* Gd2H4Se [R-3m]: r²SCAN shifted to the HSE06 gap calculated blueshift of the absorption onset from the bandgap 0.45 eV, threshold energy for direct absorption of 10 per micrometer 2.88 eV, absorption coefficient at 589 nm from direct transitions 0.00 per μm, maximum theoretical PV efficiency for a 0.5-micrometer-thick absorber (direct absorption only) 9.6 %
* Ce2PuTaN5 [Cmc2_1]: DFT (r2SCAN) Ta–N nearest-neighbor distance 1.94 angstrom, Pu–N nearest-neighbor distance 2.29 angstrom, Ce–N nearest-neighbor distance 2.39 angstrom
* ordered YHf0.5Zr0.5P2 [P2/m]: DFT (r2SCAN) N(E_F) with SOC 0.38 per eV per atom, SOC-corrected cohesive energy 5.83 eV atom⁻¹
* MgPt2In4 [R-3m]: DFT (r2SCAN) real part ε_1 of the complex permittivity for 633 nm light -13, imaginary part of the dielectric function at 633 nm 11